[PBEsol] ilmenite TiMgO3: lowest Γ-point phonon frequency excluding acoustic modes (imaginary reported as negative) = 223.6 cm-1, average lattice thermal conductivity at 300 K = 11.00 W/(m K), phonon thermal conductivity κph in the plane normal to c at 300 K = 11.38 W/(m K), phonon thermal conductivity along the c-axis at 300 K = 10.25 W/(m K), average κL at 300 K (isotopically pure) = 11.11 W/(m K); vs measured: thermal conductivity = 7.53 W/(m K) (commercial dielectric ceramic grade), thermal conductivity = 6.7 W/(m K) (ceramic, 298 K, 1.7% porosity)
[HSE06] ZnInGaSe2STe (P1): computed minimum vertical band gap = 2.062 eV
[MS1] tetragonal Ca4GeS5 (I4) (remark: doubtful: the cell isn't fully relaxed): computed minimum vertical band gap = 2.868 eV
[AM05] monoclinic Nb4CN (C2/m): density of electronic states g(E) within roughly 0.2 eV on either side of the Fermi level = 0.418 states/eV per atom
[PBEsol] trigonal Be2HgPbTe4 (P3m1): computed band gap = 0.00 eV
[M08-HX] hexagonal BaO (P63/mmc): computed band gap = 4.94 eV; vs measured: BaO (rocksalt, Fm-3m): band gap = 4.0 eV
[r²SCAN] tetragonal AlGa2 (P4/mmm): average band velocity magnitude at EF = 11.07 10⁵ m/s, Drude plasma energy ħω_p averaged over directions = 10.75 eV, ab-plane unscreened plasma frequency = 10.77 eV, intraband plasma energy for polarisation parallel to the c axis = 10.71 eV, ⟨ρλ⟩ (orientational average) = 6.245 10⁻¹⁶ Ω m², ρλ perpendicular to the c-axis = 6.189 10⁻¹⁶ Ω m²
[PBEsol] ZrTiSi (Ima2): volume per atom = 17.1 Å³/atom
[PET-OMAD-S (machine-learned potential)] Sc6SnSi2Te3 (C2/m): volume per atom = 23.0 Å³/atom
[HSE06] HfZrSi2O8 (I-4), +2.4% biaxial strain in the (001) plane: computed band gap = 5.90 eV
[PBEsol] tetragonal AlScCu2Se4 (I-42m), biaxially strained by +1.5% in the (001) plane, cell otherwise fixed: lowest Γ-point phonon frequency excluding acoustic modes (imaginary reported as negative) = 53.15 cm-1
[r2SCAN-L] rhombohedral AlCuTe2 (R3m), +4.5% [1-100] uniaxial strain: density of electronic states g(E) within roughly 0.2 eV on either side of the Fermi level = 0.104 states/eV per atom, E_strain = 9.634 meV/atom, uniaxial stress σ (positive in tension) = 2.640 GPa
[PBEsol] rhombohedral GaIn3PSb3 (R3m), pressure: 1.5 GPa (remark: without LO-TO splitting): highest optical phonon frequency at Γ = 306 cm-1
[vdW-DF3-opt2] tetragonal Y2AsN (P4/mmm), pressure: 5 GPa (remark: without LO-TO splitting): highest optical phonon frequency at Γ = 309 cm-1
[r²SCAN] Ga4P2AsSb (P-42m): heat of formation = -0.37 eV atom⁻¹
[HSE12s] tetragonal Ir2Ti2Eu (I4/mmm): volume per atom = 19.8 Å³/atom